Simulation summary

When TiO (P-62m) is calculated with MN15-L, the density of electronic states g(E) within roughly 0.2 eV on either side of the Fermi level is 0.089 states/eV per atom.